First-principles data

Calculations on BaZrO3 (100) on a cubic GeTe (100) substrate with r2SCAN+rVV10 yield an interface separation energy of 0.60 J m-2, a smallest cross-interface atomic separation of 3.17 angstrom and an interface dipole barrier of 0.40 eV.
With r2SCAN+rVV10, we obtain for NiAl (110) on a GaP (110) substrate (remark: this method failed a lab check: work of separation) an interface separation energy of 1.52 J m-2.
Calculations on Ti (10-11) on a GeS (100) substrate with r2SCAN+rVV10 (remark: this method failed a lab check: work of separation) yield an interface separation energy of 3.53 J m-2.
With r2SCAN+rVV10, we obtain for YSe (100) on a Nb2GaC (0001) substrate an interface separation energy of 2.27 J m-2, a smallest cross-interface atomic separation of 2.66 angstrom and a CPD of -2.10 eV.
With r2SCAN+rVV10, we obtain for Pm-3m Sc3InN(110) on F-43m GaP(110) (remark: this method failed a lab check: work of separation) an interface separation energy of 1.81 J m-2.
With r2SCAN+rVV10, we obtain for PtO2 (010) on a Dy2O3 (110) substrate an interface separation energy of 1.06 J m-2, a smallest cross-interface atomic separation of 1.45 angstrom and an interface dipole barrier of 2.33 eV.
With r2SCAN+rVV10, we obtain for F-43m ScNiBi(110) on P63/mmc BN(0001) an interface separation energy of 0.34 J m-2, a smallest cross-interface atomic separation of 3.50 angstrom and an interface dipole barrier of 0.59 eV.
With r2SCAN+rVV10, we obtain for F-43m ZnS(110) on F-43m InAs(110) an interface separation energy of 0.35 J m-2, a smallest cross-interface atomic separation of 2.33 angstrom and an interface dipole barrier of 0.22 eV.